Simulation summary

Calculations on trigonal Cr5Te8 [P-3m1, No. 164] (at a pressure of 0.5 GPa) with LDA yield a density of states within about 0.4 eV of the Fermi energy of 0.464 states/eV per atom, a spin polarisation in the vicinity of the Fermi level of 58.80 % and a largest local magnetic moment (spin contribution) of 3.249 μ_B.

Calculations on orthorhombic CoWP [Pnma, No. 62] (strained +2.4% in shear between [010] and [001]) with PBEsol yield a density of states within about 0.4 eV of the Fermi energy of 0.620 states/eV per atom, an E_strain of 2.691 meV/atom and a shear stress τ of 3.003 GPa.

With LAK, we obtain for monoclinic NbW3S8 [Cm, No. 8] (-2% uniaxial deformation along [010]) a density of states within about 0.4 eV of the Fermi energy of 0.282 states/eV per atom.

With WC, we obtain for tetragonal Co2PtNi9 [P4/mmm, No. 123] a density of states within about 0.4 eV of the Fermi energy of 1.389 states/eV per atom, a spin polarisation in the vicinity of the Fermi level of -62.53 % and a largest local magnetic moment (spin contribution) of 1.758 μ_B.

Calculations on monoclinic Fe2Ta4S5Se5 [Cm, No. 8] (treated as non-magnetic) with RPBE yield a density of states within about 0.4 eV of the Fermi energy of 0.406 states/eV per atom.

With LDA, we obtain for hexagonal TaMo3S6Te2 [P-6m2, No. 187] a density of states within about 0.4 eV of the Fermi energy of 0.232 states/eV per atom.

Calculations on Hf2W2AlC3 [P-3m1] (+3% biaxial strain in the (0001) plane, other dimensions held) with r2SCAN yield a density of states within about 0.4 eV of the Fermi energy of 0.315 states/eV per atom, an E_strain of 37.88 meV/atom and a mean in-plane stress σ∥ (positive = tensile) of 14.15 GPa.

Calculations on monoclinic TaNbN2 [Pm, No. 6] (-1% uniaxial deformation along [100]) with rev-vdW-DF2 yield a density of states within about 0.4 eV of the Fermi energy of 0.138 states/eV per atom.